Task: estimate the DD-PBE0 on HSE06 geometries result for a complex of vanadium replacing silicon and a carbon vacancy defect in 4H-SiC (P63mc, hexagonal) (4H polytype, charge -2, spin 1/2, on the hexagonal site of C and the quasi-cubic site of Si, about Cs symmetry, nucleus: Si with 4 C at 1.85 to 1.90 Å, 2.99 Å from the atom with the most spin, mean of 2 alike) (remark: the isotropic part lacks core polarization).
Answer: Fermi-contact hyperfine coupling a for silicon-29 -23.2 MHz and b(²⁹Si) (A∥ = a + 2b) -0.86 MHz